Calculations on Ti interstitial within a freestanding 2H-WSe2 monolayer with r2SCAN+rVV10 yield a stable defect charge q (E_F = midgap) of 0.00 e. With DFT-HSE06, we obtain for in-layer S_int in 2H-MoS2 (free-standing monolayer, ε_xx = ε_yy = +4%) a stable defect charge q (E_F = midgap) of 0.00 e, a maximum stable charge state of 1 e and a minimum stable defect charge q_min of 0.00 e. With r2SCAN+rVV10, we obtain for the cross-layer O_SeV_Se complex in suspended monolayer 2H-MoSe2 a stable defect charge q (E_F = midgap) of 0.00 e. Calculations on Sb_Te defect in a free-standing 2H-MoTe2 monolayer with r2SCAN+rVV10 yield a stable defect charge q (E_F = midgap) of -1 e. Calculations on cobalt substituting for tungsten next to one hydrogen adatom in free-standing monolayer 2H-WS2 with rev-vdW-DF2 yield a stable defect charge q (E_F = midgap) of 0.00 e. With dielectric-dependent range-separated hybrid r2SCAN, we obtain for O on N's site beside a vacancy of N in free-standing monolayer h-BN a stable defect charge q (E_F = midgap) of 0.00 e, a maximum stable charge state of 2 e and a minimum stable defect charge q_min of -1 e.